Q: What does RPBE give for tetragonal MoSi2(110)/β-Si3N4(0001) coincidence interface with Si substituting for Mo (one antisite atom per 0.53 nm², matched at 3:1 surface cells, rotated by 29.9°, Si3N4 strained by 3.1% and 2.8%) (remark: the same calculation in r2SCAN missed its lab check; an idealized interface, with no sites tried inside the Si3N4; the two sides sheared, so it depends on the coverage; the fracture surfaces are metastable; includes a transfer of charge that parted faces wouldn't have)?
A: The Rice–Wang ΔW per antisite atom segregated to the Si3N4 fracture surface (negative if embrittling) is -0.16 eV.

Q: What does DFT (PBEsol) give for Al substituting for Cu at the coincidence interface of Al-terminated θ-CuAl2(001) with N-terminated WC-type TaN(0001) (one antisite atom per 1.08 nm², matched at 3:15 surface cells, rotated by 15°, TaN strained by 0.1% and -3.7%) (remark: the same calculation in r2SCAN missed its lab check; an idealized interface, with no sites tried inside the TaN; the conductor would break within itself first; the fracture surfaces are metastable)?
A: The Rice–Wang ΔW per antisite atom segregated to the CuAl2 fracture surface (negative if embrittling) is -0.06 eV.